{"compound": "CoNi4Cu3", "space_group": "P3m1", "system": "(11-20) surface plane, 4.9 Å slab", "method": "PBEsol", "mean nearest-neighbour distance [Å]": 2.373, "z_max − z_min of the slab's atomic positions [Å]": 3.633, "minimum interatomic distance [Å]": 2.312}
{"compound": "VMnRuCo", "space_group": "F-43m", "system": "(110) surface plane, 6.2 Å slab", "method": "r2SCAN", "remark": "doubtful", "mean nearest-neighbour distance [Å]": 2.480, "z_max − z_min of the slab's atomic positions [Å]": 4.599, "minimum interatomic distance [Å]": 2.423}